DFT results

## Cr3Fe3GeAs2 (10-10) surface (P-62m), t_film = 15.3 Å
DFT-PBEsol results
electronic density of states near the Fermi level (within about 0.2 eV): 0.900 states/eV per atom
spin polarisation near the Fermi level: 22.19 %
largest on-site spin moment: 2.737 Bohr magnetons

## V4MnAl (110) surface (P4/mmm), t_film = 4.2 Å
r²SCAN+rVV10 results
electronic density of states near the Fermi level (within about 0.2 eV): 1.568 states/eV per atom

## YHfNi (100) surface (P4/nmm), t_film = 13.3 Å
DFT-HSE06 results
electronic density of states near the Fermi level (within about 0.2 eV): 0.757 states/eV per atom

## Y2InP (R-3m)
OFR2 results
electronic density of states near the Fermi level (within about 0.2 eV): 0.464 states/eV per atom
average Fermi velocity: 5.161 10⁵ m/s

## Ti5Ru3, thin (110)-oriented layer, around 9 Å in thickness
HISS results
electronic density of states near the Fermi level (within about 0.2 eV): 0.418 states/eV per atom

## Zr3RuRh2 (10-10) surface (P-3m1), t_film = 8.0 Å
DFT-r2SCAN results
electronic density of states near the Fermi level (within about 0.2 eV): 0.673 states/eV per atom

## Zr4GaSi, thin (101)-oriented layer, around 8 Å in thickness, indices relative to the ordered structure's axes, outermost Ga exchanged for Sn
DFT-PBEsol results
electronic density of states near the Fermi level (within about 0.2 eV): 0.894 states/eV per atom

## Hf2Co2Zn, (010) film, about 10 Å thick (on the ordered crystal's own axes), with Fe for the outermost Co
DFT-HSE06 results
electronic density of states near the Fermi level (within about 0.2 eV): 0.400 states/eV per atom
spin polarisation near the Fermi level: 23.69 %
largest on-site spin moment: 2.902 Bohr magnetons

## MgSc2Ir (110) surface (Fm-3m), t_film = 7.0 Å
v2-sregTM results
electronic density of states near the Fermi level (within about 0.2 eV): 1.015 states/eV per atom

## NbRhNi2 (001) surface (Pmmn), t_film = 13.8 Å
DFT-r2SCAN results
electronic density of states near the Fermi level (within about 0.2 eV): 0.642 states/eV per atom

## BaZnAl3, thin (100)-oriented layer, ~13 Å thick, outermost Zn replaced by Ga
DFT-HSE06 results
electronic density of states near the Fermi level (within about 0.2 eV): 0.342 states/eV per atom

## SrAgZnSi2 (I-4m2), (100) surface, 4.3 Å film
DFT-HSE06 results
remark: doubtful
electronic density of states near the Fermi level (within about 0.2 eV): 0.275 states/eV per atom